- Si(100)-(2×1), with one H on each dimer atom, reaction Si-H* + SiHCl3 → Si-Cl* + SiH2Cl2 (ligand's swap with surface hydrogen), 1.18 nm² cell: transition-state theory on HSE06-D3(BJ)//r²SCAN+rVV10 with a CCSD(T) cluster correction (remark: not checked against measurements) log10 of the rate constant of crossing the barrier in s⁻¹ (from the adsorbed state, 300 °C) -3.5, log10 of the rate constant of crossing the barrier in s⁻¹ (from the adsorbed state, 400 °C) -1.1